Calculated properties

Compound	Functional	Remark	Conduction band offset of SrZr0.75Sn0.25O3 with respect to SrZr0.5Sn0.5O3 [eV]
SrZr0.5Sn0.5O3/SrZr0.75Sn0.25O3 heterojunction, strained to SrZr0.5Sn0.5O3 (001)	a dielectric-dependent hybrid + SOC	this method failed a lab check: barrier for electrons	-0.326